Computed values

## tetragonal ZnNa2SiTe4 (space group I-4, No. 82)
DFT (r2SCAN) results
heat of formation: -0.62 eV atom⁻¹

## monoclinic Ti2HfScN4 (space group P2/m, No. 10)
PET-OMat-S (machine-learned potential) results
heat of formation: -1.85 eV atom⁻¹

## cubic CuH (cuprous hydride) (space group Fm-3m, No. 225)
DFT-PBEsol results
remark: doubtful: the k-mesh, or the interpolation on it, may be too coarse
polycrystalline shear modulus in the Voigt-Reuss-Hill approximation: 41.75 GPa
Hill-averaged Young's modulus: 114.9 GPa
C11: 188.1 GPa
C12: 137.2 GPa
C44: 58.21 GPa

## orthorhombic Co2C (dicobalt carbide) (space group Pnnm, No. 58)
DFT (r2SCAN) results
first-shell C bond distance (max.): 1.888 Å

## La2Rh3Zn (space group R-3m)
PET-MAD-S 1.6 (machine-learned potential) results
remark: without LO-TO splitting
highest phonon wavenumber at q = 0 (without LO–TO splitting): 255 1/cm

## Ga2SnGeO7 (space group Cm)
DFT-PBEsol results
remark: doubtful
directional harmonic mean hole mass ⟨1/mh*⟩⁻¹: 3.184 m0

## cubic ZnRu (space group Pm-3m, No. 221)
PBEsol+DMFT results
calculated electronic band gap: 0.00 eV

## rhombohedral Al4Ir2Mn (space group R-3m, No. 166)
r²SCAN+rVV10 results
volume: 14.8 Å³/atom